Simulation summary

a free-standing (001) film of 10 cation layers cut from rutile (P42/mnm) TiO2, 2×2 cell, with 4 HF taken up on each face per 84 Å² cell / r2SCAN on r2SCAN+rVV10 geometries (remark: not checked against measurements; sensitive to the arrangement of H) / absolute value of the vacuum-level discontinuity across the film: 0.01 eV